Within PBEsol, CoIrNb in P6$_3$/mmc (+2.4% uniaxial strain parallel to [11$\bar{2}$0]) is found to have a volume of 13.8 Å³/atom.